DFT results

At the LDA level, monoclinic CoNi4Cu2 (C2/m, No. 12) shows a net moment of 0.48 μB per atom.

According to r2SCAN, rhombohedral Mn6Co7 (R-3m, No. 166) has a density of states within about 0.4 eV of the Fermi level of 0.720 states/eV per atom, a spin polarisation near the Fermi level of -18.99 % and a largest spin moment on one atom of 3.685 μB.

At the AM05 level, A15 Cr3Ge (uniaxial [111] strain of -0.5%) shows a density of states within about 0.2 eV of the Fermi level of 0.743 states/eV per atom, an energy relative to the unstrained cell of 0.328 meV/atom and a uniaxial stress, positive in tension of -1.769 GPa.

At the PBEsol level, monoclinic Nb2V2B3 (C2/m, No. 12) shows an elastic Debye temperature of 632.2 K.

At the r2SCAN level, monoclinic In3GaAs3Bi (Cm, No. 8) shows a density of 6.001 g/cm³, a mean distance to the nearest neighbour of 2.603 Å, a lattice constant a of 14.54 Å, a lattice constant b of 4.342 Å, a lattice constant c of 7.548 Å and a β of the conventional cell of 99.93 °.

According to SevenNet-l3i5 (machine-learned potential), Li2CdSiS2Se2 (Pc) has a transverse speed of sound in a polycrystal of 2.095 km/s and an elastic Debye temperature of 246.1 K.

According to PBEsol, tetragonal NbCu2Co (P4/mmm, No. 123) has an energy of formation of 0.14 eV per atom.

According to PET-OMAD-S (machine-learned potential), tetragonal Zr2PdCu (P4/mmm, No. 123) has a lowest optical phonon at the zone centre (negative if imaginary) of 98.88 cm⁻¹.